RPBE gives Zn impurity at the hcp Ru (11-22)[1-100] symmetric tilt GB (1.06 solute atoms per nm²) (remark: the same calculation in r2SCAN missed its lab check) an impurity segregation energy at its preferred segregation site, relative to its preferred site in bulk ruthenium (negative if bound) of -0.35 eV.